Calculated properties

formula  symmetry  system  theory  result
In4P2AsSb  P-4m2  -  PBE+D3(BJ)  computed bandgap 0.00 eV
NiPt3Si4  Pm  -  MACE-MPA-0 (machine-learned potential)  lowest ω_opt(Γ) (< 0 if imaginary) 47.24 1/cm
BaSnP2O8  C2/m  +0.8% uniaxial strain along [001]  PBE  conduction-band effective mass 0.70 m_0
hafnium zirconium silicide HfZrSi2  Pmc21  sheared by +3.6% between the [001] and [010] axes  PBE  DOS within ~0.2 eV of E_F 0.257 states/eV per atom; elastic strain energy 6.803 meV atom⁻¹; shear component of the stress tensor 3.446 GPa